Simulation summary

According to HSE06-D3//r²SCAN+rVV10, AlCl3 on alpha-cristobalite SiO2(101) bearing 4.9 surface Si-H bonds per nm² (not dissociated, surface concentration 0.61E14 cm-2) (remark: not checked against measurements; counts from the monomer, though the vapour can be largely dimers) has an adsorption energy (negative if bound) of -1.07 eV.
According to r2SCAN, an In atom (bonded to 6 O; 3.60 Å from the defect) at an O vacancy (charge +2; the missing O was bonded to 2 In and 2 Zn; nearest metals Zn at 2.2 Å, In at 2.4 Å, In at 2.5 Å, Zn at 2.7 Å and Ga at 3.4 Å) in amorphous multicomponent oxide with In, Ga and Zn cations in a mole ratio of 3:1:1 (remark: such values missed their lab check, which had only other elements; a learned potential made the glass) has a C_Q(¹¹⁵In) of -113 MHz and an EFG asymmetry parameter η of 0.40.
At the CCSD(T)//ωB97X-D3(BJ) level, gaseous GaMe2Et (name: ethyldimethylgallium) (remark: not checked against measurements) shows an adiabatic IE of 8.22 eV.
According to harmonic transition-state theory on optB88-vdW//rev-vdW-DF2, the reaction CH3C(O)CC(CH3)O* → CH3CCC(CH3)O* + O* on Mo(110) (remark: the same calculation in rev-vdW-DF2 missed its lab check on barriers) has a log10 kf(200 °C) in s⁻¹ of 9.7, a log10 kf(300 °C) in s⁻¹ of 10.2, a log10 kf(400 °C) in s⁻¹ of 10.6 and a log10 of the reverse rate constant in s⁻¹ at 300 °C, per site at unit coverages of -4.8.
At the rev-vdW-DF2 level, EtSH adsorbed on bare Al(111) (coverage 0.91 per nm², intact) (remark: the same calculation in r2SCAN+rVV10 missed its lab check) shows an adsorption energy (negative if bound) of -0.56 eV.
According to transition-state theory on ωB97M-V//r²SCAN+rVV10, the reaction Si-H* + SiH3Cl → Si-SiH3* + HCl on Si(100)-(2×1), with one H on each dimer atom (1.18 nm² cell, gas at 10 Pa) (remark: r2SCAN+rVV10 missed its lab check on sticking probabilities; with estimated vibrations) has a log10 of the net turnover frequency in s⁻¹ at 150 °C, neglecting competing reactions of -18.5, a log10 of the net turnover frequency in s⁻¹ at 250 °C, neglecting competing reactions of -14.7, a log10 of the net turnover frequency in s⁻¹ at 350 °C, neglecting competing reactions of -12.0 and a log10 of the net turnover frequency in s⁻¹ at 450 °C, neglecting competing reactions of -10.1.
According to transition-state theory on r²SCAN+rVV10, bis(cyclopentadienyl)ruthenium adsorbed on a full inhibitor layer of butanethiol (bound by BuSH → C4H9S* + ½ H2; 6.1 per nm²) on clean Cu(111) (1.48 nm² supercell, gas pressure 10 Pa) (remark: not checked against measurements; with estimated vibrations) has a lg θeq for molecular adsorption at 250 °C, with no reactions considered of -9.5.
According to PBEsol on HSE06 geometries, C on Si's site next to O on N's site in β-Si3N4 (P63/m) (charge 0, spin 1/2, on the N site with 3 Si at a mean 1.73 Å, about Cs symmetry, nucleus: Si with 4 N at 1.72 to 1.77 Å, 2.79 Å from the atom with the most spin, mean of 2 alike) has a ∫(ρ↑ − ρ↓) dV over the atom's Voronoi cell of 0.016 electrons.
According to transition-state theory on rev-vdW-DF2//r²SCAN+rVV10, the reaction SiHCl3(g) → SiHCl2* + Cl* (dissociative adsorption) at the two atoms of one dimer (bare Si and bare Si) on Si(001)-2×1 with H background coverage around the reaction site and one P atom just beneath that site (lateral cell area of 2.36 nm²) (remark: r2SCAN+rVV10 missed its lab check on barriers) has a log10 of the reaction rate per free site in s⁻¹ from the gas at 1 Torr and 400 °C of 1.0, a log10 of the reaction rate per free site in s⁻¹ from the gas at 1 Torr and 600 °C of 1.0, a log10 of the reaction rate per free site in s⁻¹ from the gas at 1 Torr and 800 °C of 1.0, a log10 of the reaction rate per free site in s⁻¹ from the gas at 1 Torr and 1000 °C of 1.1, a log10 of the rate constant in s⁻¹ from the adsorbed state at 400 °C of 9.4 and a log10 of the rate constant in s⁻¹ from the adsorbed state at 600 °C of 9.8.
According to harmonic transition-state theory on RPBE//rev-vdW-DF2, the reaction Ta((CH3)3CN)* → TaN* + CH3C(CH3)CH3* on N-terminated ε-TaN(10-11) (remark: a lower path, on which other bonds change too, may exist; the barrier may be too low, as DFT didn't follow the whole path) has a log10 kf(200 °C) in s⁻¹ of 3.7, a log10 kf(300 °C) in s⁻¹ of 5.4, a log10 kf(400 °C) in s⁻¹ of 6.6 and a log10 of the reverse rate constant in s⁻¹ at 300 °C, per site at unit coverages of -0.8.
At the ωB97M-V//ωB97X-D3(BJ) level, gaseous Si(SiMe3)Cl3 (name: trichloro(trimethylsilyl)silane) shows an RMS radius of the orbital vacated by vertical ionization of 2.3 Å.
According to rev-vdW-DF2//r²SCAN+rVV10, the reaction Hf* + 4 F* + 3 Si(CH3)3(OCH3)(g) → Hf vacancy + HfF(OCH3)3(g) + 3 SiF(CH3)3(g) at a top Hf atom (originally bonded to already come out onto the surface, 6.3 Å from its site, and has 6 F) on fluorinated m-HfO2(-111) with 18.3 F/nm² (reconstructed surface, 1.31 nm² cell) (remark: r2SCAN+rVV10 missed its lab check on which materials etch; the surface has many rebuilt forms, and lower ones may exist; the surface is metastable, as it has a lower form) has an overall energy of reaction per atom etched of 1.97 eV.
At the RPBE//r²SCAN+rVV10 level, the etch reaction Co(s) + PF3(g) → Co(PF3)(g) of bulk Co (P63/mmc) (remark: only r2SCAN+rVV10 has a lab check's verdict; another spin state is close in energy) shows an overall energy of reaction per atom etched of 3.16 eV.
At the transition-state theory on optB88-vdW//r²SCAN+rVV10 level, the reaction [C8H17S]* + Mo(CO)6 → [C8H17S]Mo(CO)5* + CO at a full inhibitor layer of 1-octanethiol (bound by OctSH + OH* → C8H17S* + H2O; 4.5 per nm²), less one molecule per cell, on amorphous Al2O3 surface bearing 7.2 OH groups per nm² (1.11 nm² supercell, gas pressure 10 Pa) (remark: not checked against measurements; an unconfirmed saddle; one patch of a glass that a learned potential made; the slab has a lower form; with estimated vibrations) shows an activation energy for reaction out of the adsorbed state from the Arrhenius equation at 250 °C of 2.54 eV, a log10 of the rate constant from the adsorbed state in s⁻¹ at 250 °C of -12.2, a log10(k_−1/s⁻¹) for the reverse step at 250 °C of 0.6 and a log10 of the reactive sticking coefficient at 250 °C of -23.9.
According to r2SCAN, Ta diffusing interstitially in α-GaN (path: the lowest for long-range travel within one plane, charge +2) (remark: a rival form or path lies close; the supercell may bias an open shell's anisotropy; not checked against measurements) has a dE_m/dε for in-plane biaxial strain, (001) plane (ε > 0 in tension) of -105 meV/%, a minimum strain derivative of the migration barrier over orientations, uniaxial stress along [100] (tensile strain positive) of -97 meV/% and a maximum strain derivative of the migration barrier over orientations, uniaxial stress along [100] (tensile strain positive) of 68 meV/%.
According to PBE0-D3(BJ)//ωB97X-D3(BJ), the gas-phase dissociative electron attachment e⁻ + GeMe(CF3) → GeMe⁻ + CF3 (remark: not checked against measurements) has a thermochemical reaction threshold ΔE(0 K) of 1.80 eV.